First-principles data

When KNi₂Se₂ in No. 139 is calculated with PBEsol, the electronic DOS in a window of about ±0.4 eV centered on the Fermi energy is 1.089 states/eV per atom.
When S-site Sb in HfSTe in No. 187 (1 in 8) is calculated with PET-OMat-S (machine-learned potential) (remark: doubtful: it includes the strain energy of another functional's geometry), the energy of substitution is 1.71 eV.
When the (11-20) surface of LiNbS3 in R3c (9.5 Å film) is calculated with PBE, the calculated electronic band gap is 1.20 eV.
When AuCuSn₈ (0 1 0) in No. 21 (11.6 Å film) is calculated with PBEsol, the surface energy γ is 0.43 J/m².
We ran r²SCAN on GaAl5P6 in C2/m and found that its electronic DOS in a window of about ±0.4 eV centered on the Fermi energy is 0.175 states/eV per atom.
When Li₃PS₄ (1 0 0) in No. 121 (8.3 Å film) is calculated with r²SCAN, the calculated smallest valence-to-conduction band gap at the same k-point is 2.433 eV.
We ran PET-OMat-S (machine-learned potential) on rock-salt YSb (0 0 1) in No. 225 (15.3 Å film) and found that its surface energy γ is 0.52 J/m².
We ran optB86b-vdW on Ge and found that its Poisson's ratio (Hill) is 0.220, its isotropic aggregate VP is 4.811 km s⁻¹, its aggregate shear-wave velocity VS is 2.882 km s⁻¹ and its θD from elastic constants is 329.4 K. In experiments on it, the Poisson's ratio is 0.27 (298 K), the longitudinal speed of sound is 5.41 km/s, the transverse speed of sound is 3.207 km/s (cubic, 0 K) and the Debye temperature is 360 K (diamond type).
When neutral Te on the Mo site (next to 6 S) in ordered MoSSe₀.₅Te₀.₅ in No. 156 (24-atom cell, from the pure elements) is calculated with PET-OMat-S+D3(BJ) (machine-learned potential), the E_form is 5.16 eV.
When GaSn (101̄0) in No. 194 (15.3 Å film) is calculated with PBE, the surface energy γ is 0.40 J/m².
We ran PBE on ZrInN2 in P4/mmm and found that its electronic DOS in a window of about ±0.4 eV centered on the Fermi energy is 0.299 states/eV per atom and its ΔE_mix vs. Fm3̄m InN and Fm3̄m ZrN is 170.2 meV atom⁻¹.
When Al-site Ge in Pt₃Al in No. 140 (1 in 8) is calculated with PET-OMat-S (machine-learned potential), the energy of substitution is 1.52 eV.
We ran LDA on the neutral Sc vacancy in ordered Sc₀.₅Al₀.₅YN₂ in No. 111 (32-atom cell) (remark: doubtful: the moment doesn't fit the electron count, so bands are partly filled on this k-mesh) and found that its net magnetic moment of the simulation cell (spin only) is 2.399 μB and its highest spin moment of any atom is 0.257 μB.
We ran r²SCAN on N-site Se in Ca₄In₂N in No. 141 (1 in 4) and found that its electronic DOS in a window of about ±0.4 eV centered on the Fermi energy is 0.241 states/eV per atom.
When LiBeBO₃ (0 1 0) in No. 2 (7.9 Å film) is calculated with HSE06@PBE, the calculated smallest valence-to-conduction band gap at the same k-point is 6.398 eV.
We ran PBE on zinc-blende Si₀.₅Ge₀.₅ (1 1 0) (7.9 Å film, hydrogen-capped) and found that its surface energy referenced to the bulk and molecular H₂ is 0.213 J/m².